Computed values

AgAl₃As₂Te₂ (P4̄m2) by DFT-r2SCAN => calculated least direct gap 1.30 eV
sodium hexachlorostannate (Pnnm) by DFT-HSE06 => calculated least direct gap 4.42 eV, density 2.42 g/cm³